First-principles data

hydroxylated MgO(111) with 13.1 of its 13.1 bridging OH groups per nm² replaced by Br, cell area 0.92 nm² by r²SCAN+rVV10 (remark: a rebuilt layer, which a real surface needn't reach; from a provisional projection) => arithmetic mean of the Br-Mg ICOHP over added Br atoms bonded to 2 Mg -1.43 eV, average covalent bond order ICOBI between Br and Mg for newly added Br bonded to 2 Mg 0.23